Calculated properties

4H-SiC [P63mc], B on C's site next to Sc on Si's site, 4H polytype, charge -1, spin 1/2, on the hexagonal site of C and the quasi-cubic site of Si, about Cs symmetry, nucleus: Si with 3 C at 1.88 to 1.89 Å and 1 B at 1.91 Å, 1.91 Å from the atom with the most spin; HSE06; integrated spin magnetization in the atom's Voronoi volume: 0.021 electrons; s-projected spin magnetization within the atom's PAW sphere: -0.003 electrons; spin-up minus spin-down p occupation in the atom's PAW sphere: -0.004 electrons; d-projected spin magnetization within the atom's PAW sphere: 0.013 electrons
Sc in place of one Si atom in the top plane of the Co/Si-terminated CoSi2(110) surface; rev-vdW-DF2; height of Sc relative to the top atomic plane of the clean surface: 0.38 Å; off-center displacement of Sc: 0.43 Å; r(Sc–nearest Co): 2.54 Å; r(Sc–nearest Si): 2.74 Å; Bader net atomic charge Q(Sc): 1.37 e; maximum displacement of the host atoms: 0.20 Å
gaseous ZnMe(dmae), name: (2-dimethylaminoethoxo)(methyl)zinc; binary-encounter-Bethe (BEB) theory on Hartree-Fock orbitals with an ωB97M-V threshold (remark: not checked against measurements); σ_ion (total, electron impact, 10 eV): 0.165 Å²
the reaction Ni(dmap)2* + H* → Ni(dmap)* + Hdmap* on Ni/Si-terminated NiSi(111), Hdmap: 1-dimethylamino-2-propanol, dmap: 1-dimethylamino-2-propoxide; harmonic transition-state theory on RPBE//rev-vdW-DF2 (remark: the saddle is only one stage's, and another may be higher; the barrier may be far too high, as the path may not begin at the reactant's lowest pose; DFT didn't follow the whole path); log10 of the forward rate coefficient in s⁻¹ per surface site at 200 °C, for unit coverages of the reactants: -22.5; log10 of the forward rate coefficient in s⁻¹ per surface site at 300 °C, for unit coverages of the reactants: -16.4; log10 of the forward rate coefficient in s⁻¹ per surface site at 400 °C, for unit coverages of the reactants: -12.1
α-aluminum(III) oxide [R-3c], oxygen-site fluorine neighboring aluminum-site hafnium, charge +1, spin 1/2, about C1 symmetry, nucleus: O with 4 Al at 1.83 to 2.01 Å, 3.48 Å from the atom with the most spin; HSE06; ¹⁷O isotropic hyperfine coupling constant: -17.4 MHz; A_dip(¹⁷O) (A∥ = A_iso + 2A_dip): -1.72 MHz; electric quadrupole interaction constant eQV_zz/h of O-17: 2.15 MHz; EFG asymmetry parameter η: 0.59; integrated spin magnetization in the atom's Voronoi volume: 0.016 electrons; s-projected spin magnetization within the atom's PAW sphere: 0.002 electrons
Cl2/m-HfO2(001) (clean surface), non-dissociative adsorption, θ = 0.95 nm⁻²; ωB97M-V//r2SCAN+rVV10 (remark: not checked against measurements; partly dissociated, with a bond stretched by over 18%; the surface is metastable, as it has a lower form; at best metastable, as a reacted form is lower in r2SCAN+rVV10; a bond of the surface opens); adsorbate binding energy Eb (more negative = stronger binding): -0.55 eV
a-SiO2 on a-InGaZnO4 (model 2), In atom (bonded to 5 O at 2.05 to 2.21 Å; 1.8 Å from the defect's centre; 1.4 Å into the amorphous InGaZnO4 from the interface) at a Ga vacancy with added H (charge -2; 1.1 Å into the amorphous InGaZnO4 from the interface) in a stack; PBEsol ΔSCF on HSE06 geometries (remark: atoms' shifts narrowly missed their lab check; one small model of the interface; includes a wider rearrangement of the stack; atoms move off their sites); ΔBE(In 3d) vs. the interior mean of defect-free amorphous InGaZnO4: -0.33 eV; In 3d core-level shift in the initial-state approximation, relative to the average for atoms inside the amorphous InGaZnO4 in the absence of the defect: -0.52 eV; In 3d CLS, screening part (ref. mean line inside defect-free a-InGaZnO4): 0.19 eV
Au [Fm-3m], F trapped at a vacancy, F next to 12 Au; r2SCAN (remark: rough, from a coarse k-mesh); relaxation volume: -6.0 Å^3
zinc monoselenide (ZnSe), selenium-site arsenic, net spin moment: 0 μB for charge +1, 1 μB for charge 0; r2SCAN (remark: one vibration describes it poorly; one charge would lose its carrier to a band; such barriers missed their lab check, and real ones can be far lower); classical activation energy for electron capture at charge +1, from the CC diagram: 0.00 eV
rutile tin(IV) oxide, tin-site aluminum, net spin moment: 2 μB for charge +1, 1 μB for charge 0; DD-r2SCAN + one-dimensional multiphonon theory with HSE06 coupling (remark: from an extrapolated curve; such values missed their lab check badly, and real capture can be far faster); direct nonradiative multiphonon hole capture cross section at T = 300 K, initial charge state 0: 6.9e-15 cm²
amorphous Si3N4 with 4.3 NH2 and 4.3 NH per nm², reaction NH2* + H2O2 → OOH* + NH3 (surface group's replacement), A_cell = 1.16 nm²; transition-state theory on RPBE//r2SCAN+rVV10 (remark: not checked against measurements; its edge-sharing tetrahedra may be unusually reactive; one patch of a glass that a learned potential made); log10 of the barrier-crossing rate in s⁻¹ per vacant site from the gas phase at 200 °C and 1 Torr: -10.6; log10 of the barrier-crossing rate in s⁻¹ per vacant site from the gas phase at 300 °C and 1 Torr: -8.8; log10 of the barrier-crossing rate in s⁻¹ per vacant site from the gas phase at 400 °C and 1 Torr: -7.4; log10 surface reaction rate constant (s⁻¹, from the adsorbed state, 100 °C): -4.9; log10 surface reaction rate constant (s⁻¹, from the adsorbed state, 200 °C): -1.3; log10 surface reaction rate constant (s⁻¹, from the adsorbed state, 300 °C): 0.9
tantalum heminitride (Ta2N) [P-31m], interstitial boron diffusion, ground state B_N with the N atom pushed out, slow axis [001]; r2SCAN + harmonic transition-state theory (remark: not checked against measurements; the lowest interstitial has a host atom off its site, which may take a high barrier to reach; in the undisturbed crystal it would dissolve less, bind to vacancies more strongly and perhaps move faster; reaching this path from the most stable site may cost more); log10 diffusivity (m²/s, T = 100 °C): -53.9; log10 diffusivity (m²/s, T = 400 °C): -32.5; log10 diffusivity (m²/s, T = 800 °C): -22.6; diffusion Ea (local Arrhenius slope, 400 °C): 3.56 eV; base-10 logarithm of the Arrhenius prefactor for diffusion in m²/s at 400 °C: -5.8